First-principles data

Within r2SCAN meta-GGA, Sc6Fe2Te (space group Immm) is found to have a formation energy of -0.24 eV/atom.
Within r2SCAN+rVV10, C14H30N2O14 (space group P-1) is found to have an electron density of states mass of 10 m_e, an effective density of conduction states at 300 K of 8.1e+20 per cm³, a distance to the next conduction band of 0.32 eV, a hole mass of 4.2 m_e, a hole density of states mass of 7.2 m_e and an effective density of valence states at 300 K of 4.8e+20 per cm³.